Calculated properties

Formula  Case  Theory  Remark  Log10 of the uptake rate on Ru(0001) over that on SiO2 (250 °C)  Log10 of the uptake rate on Ru(0001) over that on SiO2 (350 °C)
clean Ru(0001) vs. amorphous SiO2 with 4.1 OH/nm²  initial uptake of bis(2,4-dimethylpentadienyl)ruthenium after the inhibitor acetylacetone (enol) (100 Pa; a full layer wherever it stays), under 10 Pa of precursor  transition-state theory on optB88-vdW//r2SCAN+rVV10 (no better than guessing on published processes)  r2SCAN+rVV10 missed its lab check on sticking probabilities; first steps on ideal surfaces, not a film's selectivity; one patch of a glass that a learned potential made; the slab has a lower form; this approach missed its lab check on selectivity; uptake on Ru(0001) may be too high; uptake on SiO2 is rough  -2.2  -2.4